{"compound": "ZrNi2Si2", "space_group": "I4/mmm", "system": "+4.5% shear strain between [100] and [001]", "method": "r²SCAN", "density of states within about 0.2 eV of the Fermi level [states/eV per atom]": 0.544, "energy relative to the unstrained cell [meV/atom]": 8.935, "shear stress [GPa]": 4.710}
{"compound": "Co2NiSi3Ti3", "space_group": "#8", "system": "+1.5% biaxial strain in the (001) plane, other dimensions held", "method": "r²SCAN", "density of states within about 0.2 eV of the Fermi level [states/eV per atom]": 0.610, "energy relative to the unstrained cell [meV/atom]": 6.470, "mean in-plane stress, positive in tension [GPa]": 4.939}
{"compound": "HfIr", "space_group": "#123", "system": "on the lattice of NbIr", "method": "SCAN", "density of states within about 0.2 eV of the Fermi level [states/eV per atom]": 0.674, "mean Fermi velocity [10⁵ m/s]": 6.998}
{"compound": "AgAl3Co2", "space_group": "#156", "method": "v2-sregTM", "density of states within about 0.2 eV of the Fermi level [states/eV per atom]": 0.605, "spin polarisation near the Fermi level [%]": -48.81, "largest spin moment on one atom [μB]": 1.898}
{"compound": "Cs2RbRhO6", "space_group": "Fm-3m", "system": "+2% biaxial strain in the (001) plane", "method": "SCAN", "remark": "doubtful: the average over energy may be far from the value at the Fermi level itself, and can even change the other way", "density of states within about 0.2 eV of the Fermi level [states/eV per atom]": 1.389}
{"compound": "ordered W0.25Mo0.75N", "space_group": "#12", "system": "-2% uniaxial strain along [001]", "method": "r²SCAN", "density of states within about 0.2 eV of the Fermi level [states/eV per atom]": 0.427, "energy relative to the unstrained cell [meV/atom]": 6.354, "uniaxial stress, positive in tension [GPa]": -9.813}
{"compound": "Al3AsGaN3", "space_group": "#156", "method": "PBEsol", "density of states within about 0.2 eV of the Fermi level [states/eV per atom]": 0.152}
{"compound": "Cu5Ni4", "space_group": "I4/mmm", "system": "on the lattice of Mo5Ni4", "method": "PBEsol", "density of states within about 0.2 eV of the Fermi level [states/eV per atom]": 1.311, "spin polarisation near the Fermi level [%]": -48.97, "largest spin moment on one atom [μB]": 0.250}
{"compound": "MgSn3", "space_group": "#221", "method": "MVS", "density of states within about 0.2 eV of the Fermi level [states/eV per atom]": 0.444}
{"compound": "β-ZrSi", "space_group": "Cmcm", "system": "-2% uniaxial strain along [001]", "method": "r2SCAN+D3(BJ)", "density of states within about 0.2 eV of the Fermi level [states/eV per atom]": 0.244, "mean Fermi velocity [10⁵ m/s]": 5.333, "energy relative to the unstrained cell [meV/atom]": 4.627, "uniaxial stress, positive in tension [GPa]": -4.349}
{"compound": "Ni3Si2V", "space_group": "#187", "method": "optB88-vdW", "density of states within about 0.2 eV of the Fermi level [states/eV per atom]": 0.745}
{"compound": "C15 Cr2Nb", "space_group": "#227", "system": "+2% uniaxial strain along [110], other dimensions held", "method": "PBEsol", "density of states within about 0.2 eV of the Fermi level [states/eV per atom]": 1.179, "energy relative to the unstrained cell [meV/atom]": 4.822, "uniaxial stress, positive in tension [GPa]": 6.486}
{"compound": "Al4MnNi2", "space_group": "#166", "system": "on the lattice of MnPt2Al4", "method": "r2SCAN+rVV10", "density of states within about 0.2 eV of the Fermi level [states/eV per atom]": 0.329, "spin polarisation near the Fermi level [%]": 23.66, "largest spin moment on one atom [μB]": 3.638}
{"compound": "ordered Sn1.5Si1.5Pb", "space_group": "#156", "system": "on the lattice of Sn3Ge2Si3", "method": "mBEEF", "density of states within about 0.2 eV of the Fermi level [states/eV per atom]": 0.103}
{"compound": "CFe2", "space_group": "#140", "system": "at 8 GPa", "method": "r²SCAN", "density of states within about 0.2 eV of the Fermi level [states/eV per atom]": 0.652, "spin polarisation near the Fermi level [%]": -14.50, "largest spin moment on one atom [μB]": 2.317}
{"compound": "BaC2CoO6", "space_group": "#166", "method": "PBEsol", "density of states within about 0.2 eV of the Fermi level [states/eV per atom]": 0.460, "spin polarisation near the Fermi level [%]": -100, "largest spin moment on one atom [μB]": 2.571}